Within transition-state theory on HSE06-D3(BJ)//r2SCAN+rVV10, the reaction Mo(CO)6 → Mo(CO)5* + CO at a full inhibitor layer of ethanethiol (bound by EtSH + OH* → C2H5S* + H2O; 4.5 per nm²), less one molecule per cell, on amorphous Al2O3 with 7.2 OH per nm² (1.11 nm² cell, gas at 10 Pa) (remark: not checked against measurements; one patch of a glass that a learned potential made; the slab has a lower form; with estimated vibrations) is found to have a log10 of the site-normalised net rate (s⁻¹) at 150 °C, parallel reactions not considered of -7.8, a log10 of the site-normalised net rate (s⁻¹) at 250 °C, parallel reactions not considered of -6.5 and a log10 of the site-normalised net rate (s⁻¹) at 350 °C, parallel reactions not considered of -5.5.
The reaction O-[C4H12NSi]* + Hf(MeCp)2Me2 → O-Hf(MeCp)2Me* + [C4H12NSi]Me (Hf(MeCp)2Me2 = dimethylbis(methylcyclopentadienyl)hafnium) at a full inhibitor layer of bis(dimethylamino)dimethylsilane (bound by SiMe2(NMe2)2 + H* → SiC4H12N* + C2H7N; 2.1 per nm²) on amorphous SiO2 surface with an OH density of 4.1 nm⁻² (1.45 nm² cell, gas at 10 Pa) was studied in transition-state theory on optB88-vdW//r2SCAN+rVV10 (remark: not checked against measurements; a higher saddle may lie on the way; from a constrained structure, not a true saddle; one patch of a glass that a learned potential made; the slab has a lower form; with estimated vibrations), where its log10 of the site-normalised net rate (s⁻¹) at 150 °C, parallel reactions not considered equals -23.7, its log10 of the site-normalised net rate (s⁻¹) at 250 °C, parallel reactions not considered equals -19.7 and its log10 of the site-normalised net rate (s⁻¹) at 350 °C, parallel reactions not considered equals -17.0.
Within transition-state theory on ωB97M-V//r2SCAN+rVV10, the reaction PhCOOH → C7H5O2* + H* (by O-H scission, opening one of the surface's Si-N bonds; PhCOOH = benzoic acid) on amorphous Si3N4 with surface densities of 4.3 NH2 and 4.3 NH per nm² (1.16 nm² cell, gas at 10 Pa) (remark: r2SCAN+rVV10 missed its lab check on sticking probabilities; its edge-sharing tetrahedra may be unusually reactive; one patch of a glass that a learned potential made; the product can fall back, so it assumes a further step that takes 1 s; the saddle covers only part of the step; the slab has a lower form; with estimated vibrations) is found to have a log10 of the site-normalised net rate (s⁻¹) at 150 °C, parallel reactions not considered of 1.7, a log10 of the site-normalised net rate (s⁻¹) at 250 °C, parallel reactions not considered of -1.3, a log10 of the site-normalised net rate (s⁻¹) at 350 °C, parallel reactions not considered of -3.4 and a log10 of the site-normalised net rate (s⁻¹) at 450 °C, parallel reactions not considered of -4.9.
Within transition-state theory on r2SCAN+rVV10, the reaction Ru(EtCp)2 → Ru(EtCp)* + EtCp* (Ru(EtCp)2 = bis(ethylcyclopentadienyl)ruthenium) on Ru(0001)-(1×1)-H with H in fcc sites (1.01 nm² cell, gas at 10 Pa) (remark: this method missed its lab check on sticking probabilities; another reaction may be faster; crowded by its periodic images; the product can fall back, so it assumes a further step that takes 1 s; the saddle may be that of another motion; with estimated vibrations) is found to have a log10 of the site-normalised net rate (s⁻¹) at 150 °C, parallel reactions not considered of -14.1, a log10 of the site-normalised net rate (s⁻¹) at 250 °C, parallel reactions not considered of -13.4, a log10 of the site-normalised net rate (s⁻¹) at 350 °C, parallel reactions not considered of -13.6 and a log10 of the site-normalised net rate (s⁻¹) at 450 °C, parallel reactions not considered of -13.6.
Within transition-state theory on rev-vdW-DF2//r2SCAN+rVV10, the reaction HfCp(NMe2)3 → C11H22HfN3* + H* (by C-H scission; HfCp(NMe2)3 = (cyclopentadienyl)tris(dimethylamido)hafnium) at a full inhibitor layer of 1,2,4-triazole (bound by triazole → C2H3N3*; 2.7 per nm²), less one molecule per cell, on bare W(110) (1.48 nm² cell, gas at 10 Pa) (remark: not checked against measurements; with estimated vibrations) is found to have a log10 of the site-normalised net rate (s⁻¹) at 150 °C, parallel reactions not considered of 4.1, a log10 of the site-normalised net rate (s⁻¹) at 250 °C, parallel reactions not considered of 4.1 and a log10 of the site-normalised net rate (s⁻¹) at 350 °C, parallel reactions not considered of 4.0.
Within transition-state theory on rev-vdW-DF2//r2SCAN+rVV10, the reaction Hf(NMe2)4 → HfC8H24N4(H)* (in which the surface's O-H bond parts, with what it took from the surface in brackets; Hf(NMe2)4 = tetrakis(dimethylamido)hafnium) at a full inhibitor layer of trimethoxy(phenyl)silane (bound by SiPh(OMe)3 + H* → SiC8H11O2* + CH4O; 2.5 per nm²) on amorphous HfO2 surface with an OH density of 6.7 nm⁻² (1.19 nm² cell, gas at 10 Pa) (remark: not checked against measurements; a product has no bond to the surface, and might desorb; a surface atom is drawn up, over an unknown barrier; an unconfirmed saddle; one patch of a glass that a learned potential made; the product can fall back, so it assumes a further step that takes 1 s; with estimated vibrations) is found to have a log10 of the site-normalised net rate (s⁻¹) at 150 °C, parallel reactions not considered of -32.7, a log10 of the site-normalised net rate (s⁻¹) at 250 °C, parallel reactions not considered of -30.4 and a log10 of the site-normalised net rate (s⁻¹) at 350 °C, parallel reactions not considered of -28.9.
Within transition-state theory on optB88-vdW//r2SCAN+rVV10, the reaction [C6H6N]* + MoOCl4 → Cl* + [C6H6N]MoOCl3 at a full inhibitor layer of aniline (bound by aniline → C6H6N* + ½ H2; 4.5 per nm²) on bare TiN(100) (1.78 nm² cell, gas at 10 Pa) (remark: not checked against measurements; an unconfirmed saddle; its electronic state is in doubt; other bonds change too; the adsorbed precursor is ionized, so this holds only at about one per cell; with estimated vibrations) is found to have a log10 of the site-normalised net rate (s⁻¹) at 250 °C, parallel reactions not considered of 0.9, a log10 of the site-normalised net rate (s⁻¹) at 400 °C, parallel reactions not considered of 0.4 and a log10 of the site-normalised net rate (s⁻¹) at 550 °C, parallel reactions not considered of 0.0.